Calculated properties

Calculations on cubic LaYZnGa (space group F-43m) with r2SCAN yield a spectral position of the reflectivity minimum of 630 nm and a R_min at the reflectivity dip of 55 %.